Calculated properties

Q: What does PBEsol give for intermetallic V2Fe2PtNi3 (space group I4mm)?
A: The lowest optical phonon at the zone centre (negative if imaginary) is 121.6 cm⁻¹.

Task: estimate the SevenNet-l3i5 (machine-learned potential) result for Y2ScAlO6 (yttrium scandium aluminum oxide) (space group R-3) (-0.8% strain applied along the [0001] axis).
Answer: lowest optical phonon at the zone centre (negative if imaginary) 105.5 cm⁻¹

Task: estimate the PBEsol result for Ba2Ag2Te2Se (space group C2/m).
Answer: lowest optical phonon at the zone centre (negative if imaginary) 36.61 cm⁻¹

Task: estimate the LDA result for Fe3Pt4In (space group Pmmm).
Answer: lowest optical phonon at the zone centre (negative if imaginary) 66.48 cm⁻¹

Q: What does PBEsol give for CaCrRh2 (space group P4/mmm)?
A: The lowest optical phonon at the zone centre (negative if imaginary) is 123.3 cm⁻¹.

Task: estimate the PET-OMat-S (machine-learned potential) result for V2Sb (vanadium antimonide) (space group I4/mmm).
Answer: lowest optical phonon at the zone centre (negative if imaginary) 158.6 cm⁻¹

Q: What does PBEsol give for intermetallic Sc3Hf2TaCo6 (space group Cmmm)?
A: The lowest optical phonon at the zone centre (negative if imaginary) is 84.23 cm⁻¹.

Task: estimate the MACE-MPA-0 (machine-learned potential) result for YbHg2P2 (space group P-3m1).
Answer: lowest optical phonon at the zone centre (negative if imaginary) 53.13 cm⁻¹

Q: What does MACE-MPA-0 (machine-learned potential) give for Ti3Cr2 (space group R-3m)?
A: The lowest optical phonon at the zone centre (negative if imaginary) is 172.7 cm⁻¹.

Task: estimate the MACE-MPA-0 (machine-learned potential) result for Y2Ru3RhB4C2 (space group C222).
Answer: lowest optical phonon at the zone centre (negative if imaginary) 46.39 cm⁻¹

Q: What does LDA give for a 2D form of SnS2 (tin sulfide) (in-plane εxx = εyy = -2.4%)?
A: The lowest optical phonon at the zone centre (negative if imaginary) is 200.0 cm⁻¹.

Q: What does PBEsol give for VSiO2 (space group R-3m)?
A: The lowest optical phonon at the zone centre (negative if imaginary) is 200.4 cm⁻¹.

Q: What does PBEsol give for Ca2ScBiO6 (calcium scandium bismuth oxide) (space group Fm-3m)?
A: The lowest optical phonon at the zone centre (negative if imaginary) is -237.4 cm⁻¹.

Task: estimate the r2SCAN+D3(BJ) result for CBr2Se4 (space group Pna21) (at 1 GPa).
Answer: lowest optical phonon at the zone centre (negative if imaginary) 20.00 cm⁻¹

Q: What does PET-MAD-S 1.6 (machine-learned potential) give for Pb2Zn5S4Se3 (space group R3m)?
A: The lowest optical phonon at the zone centre (negative if imaginary) is -29.45 cm⁻¹.

Q: What does HSE06 give for intermetallic LaSr3Pd (space group I4mm)?
A: The lowest optical phonon at the zone centre (negative if imaginary) is 58.68 cm⁻¹.

Task: estimate the MACE-MPA-0 (machine-learned potential) result for Be2Hg2ZnTe5 (space group I-4m2).
Answer: lowest optical phonon at the zone centre (negative if imaginary) 17.38 cm⁻¹

Q: What does PBEsol give for intermetallic Au7Li (space group I4/mmm)?
A: The lowest optical phonon at the zone centre (negative if imaginary) is 52.04 cm⁻¹.

Task: estimate the HSE06+D3(BJ) result for C10H6O6 (space group C2/c).
Answer: lowest optical phonon at the zone centre (negative if imaginary) 49.66 cm⁻¹

Task: estimate the EAM (force field) result for intermetallic Ag2CuAl5 (space group Cmmm).
Answer: lowest optical phonon at the zone centre (negative if imaginary) 58.54 cm⁻¹

Q: What does PET-MAD-S 1.6 (machine-learned potential) give for In6BAsP2Sb4 (space group Cm)?
A: The lowest optical phonon at the zone centre (negative if imaginary) is -111.6 cm⁻¹.

Task: estimate the PET-OMat-S (machine-learned potential) result for intermetallic FeCu2Ga (space group P4/mmm).
Answer: lowest optical phonon at the zone centre (negative if imaginary) 151.5 cm⁻¹

Task: estimate the rVV10 result for XeCl2 (space group I4/mmm).
Answer: lowest optical phonon at the zone centre (negative if imaginary) 72.29 cm⁻¹

Task: estimate the r2SCAN+D3(BJ) result for C18H12N6NiS4 (space group P-1) (at 4 GPa).
Answer: lowest optical phonon at the zone centre (negative if imaginary) 52.86 cm⁻¹

Q: What does PBEsol give for intermetallic Y2W (space group I4/mmm) (at 2 GPa)?
A: The lowest optical phonon at the zone centre (negative if imaginary) is 104.8 cm⁻¹.

Task: estimate the r²SCAN result for cubic Laves phase Au2Pb.
Answer: lowest optical phonon at the zone centre (negative if imaginary) -25.26 cm⁻¹

Q: What does PET-OMat-S (machine-learned potential) give for BaSiSe3 (space group C2/m)?
A: The lowest optical phonon at the zone centre (negative if imaginary) is 26.14 cm⁻¹.

Task: estimate the PET-OMat-S (machine-learned potential) result for intermetallic Mn5Co (space group Cmmm).
Answer: lowest optical phonon at the zone centre (negative if imaginary) 158.6 cm⁻¹

Q: What does PBEsol give for Mg2SbN3 (space group C2/c)?
A: The lowest optical phonon at the zone centre (negative if imaginary) is 140.5 cm⁻¹.

Q: What does PBEsol give for Ga2BP2As (space group I-4m2)?
A: The lowest optical phonon at the zone centre (negative if imaginary) is 78.48 cm⁻¹.

Q: What does PBEsol give for intermetallic TiTa2Mo (space group Immm)?
A: The lowest optical phonon at the zone centre (negative if imaginary) is 134.8 cm⁻¹.

Q: What does PET-MAD-S 1.6 (machine-learned potential) give for Ga2AlAs2P (space group Imm2)?
A: The lowest optical phonon at the zone centre (negative if imaginary) is 83.00 cm⁻¹.